First-principles data

Fe (space group Fm-3m, no. 225), (001) surface, 8.5 Å film by DFT (PBE) (remark: doubtful) → DOS near E_F (about ±0.2 eV) 2.250 states/eV per atom